Computed values

Formula; System; Theory; Net spin moment of the cell [μB]; Largest spin moment on one atom [μB]
elpasolite K2NaCrF6; neutral potassium monovacancy, 30 atoms per supercell; PBEsol+U; 8; 2.739